Calculated properties

Q: What does scalar-relativistic LDA give for a pair of neutral Li and Al atoms in vacuum (lowest-lying state found, measured from the free-atom dissociation limit) (remark: not checked against measurements)?
A: The energy relative to the separated atoms at R = 2 Å is -0.155 eV and the energy relative to the separated atoms at R = 2.2 Å is -0.714 eV.